{"formula": "BaCaAl4Ga4", "sg": "Cmmm", "xc": "rSCAN", "remark": "doubtful: it includes the strain energy of another functional's geometry", "mixing energy relative to BaCaAl8 and BaCaGa8 in the Cmmm structure [meV per atom]": -45.18}